crystal; space group; system; functional; result
Zr3RhNi2Ga3; P-62m; (10-10) surface, 6.0 Å film; HSE06; density of states within about 0.2 eV of the Fermi energy 0.762 states/eV per atom
cubic BiAuPd2 (110) surface; Fm-3m, cubic; 7.0 Å film; HISS; density of states within about 0.2 eV of the Fermi energy 0.301 states/eV per atom
trigonal PdSeS; P3m1, trigonal; -; r2SCAN; "density of states within about 0.2 eV of the Fermi energy 0.337 states/eV per atom; average vF 4.745 10⁵ m/s"
tetragonal Ag3Te2 (001) surface; P-421m, tetragonal; 15.4 Å film; PBEsol; density of states within about 0.2 eV of the Fermi energy 0.655 states/eV per atom
CaRhPtGa2; P4/nmm; (100) surface, 8.5 Å film; r²SCAN+rVV10; density of states within about 0.2 eV of the Fermi energy 0.393 states/eV per atom
tetragonal NiIr3; P4/mmm, tetragonal; -; HSE06; "density of states within about 0.2 eV of the Fermi energy 0.700 states/eV per atom; average vF 5.945 10⁵ m/s"
NbW4Mo; Amm2; -; PBEsol; density of states within about 0.2 eV of the Fermi energy 0.430 states/eV per atom
tetragonal MoV8 (100) surface; I4/mmm, tetragonal; 8.9 Å film; r2SCAN; density of states within about 0.2 eV of the Fermi energy 1.092 states/eV per atom
monoclinic W2TaS3Se3; Cm, monoclinic; two-dimensional crystal, 1 layer; LDA; density of states within about 0.2 eV of the Fermi energy 0.348 states/eV per atom
tetragonal AuRu4Sc5 (101) surface; P4/mmm, tetragonal; 9.4 Å film; WC; density of states within about 0.2 eV of the Fermi energy 0.792 states/eV per atom
monoclinic Mo8Ti (010) surface; C2/m, monoclinic; 8.8 Å film; PBEsol; density of states within about 0.2 eV of the Fermi energy 0.867 states/eV per atom
CaRhGa3; I4mm; (100) surface, 6.3 Å film; PBEsol; density of states within about 0.2 eV of the Fermi energy 0.638 states/eV per atom